1. KCeCuTe3 [Cmcm]: r2SCAN+rVV10 hull distance 18 meV atom⁻¹, E_coh 3.94 eV atom⁻¹, crystallographic density D_x 5.46 g/cm^3, formation energy with SOC -1.123 eV atom⁻¹
2. K3MoO(SH)S3 [Pmn2_1]: r2SCAN+rVV10 shifted to the HSE06 gap index of refraction for a-polarized light (589 nm) 2.30, b-axis refractive index at 589 nm 2.28, refractive index n_c at 589 nm 2.07
3. La3EuHf4O14 [R-3m]: r2SCAN volume 14.0 Å³/atom
4. LaMg11Pd [C2/m]: r2SCAN ρλ along the worst axis 22.3 ×10⁻¹⁶ Ω m²
5. Na5NpO4 [C2/m]: r2SCAN separation of the two highest valence bands in the VBM spin channel 0.00 eV
6. Sr3PtIn [C2/m]: r2SCAN avg. Bader charge (Sr) 1.20 e, avg. Bader charge (Pt) -1.81 e, avg. Bader charge (In) -1.79 e
7. KZnNpS3 [Cmcm]: r2SCAN+rVV10 magnitude of C_Q(Zn) 14.4 MHz, max. NQR freq. (Zn) 4.27 MHz
8. Rb2CrF8 [C2/m]: r2SCAN shifted to the HSE06 gap refractive index in the long-wavelength limit 1.55, electronic dielectric constant 2.40, real refractive index (589 nm) 1.60, zero-frequency electronic birefringence Δn(0) 0.123, double refraction for 589 nm light 0.145, direct absorption onset at α = 1 μm⁻¹ 2.39 eV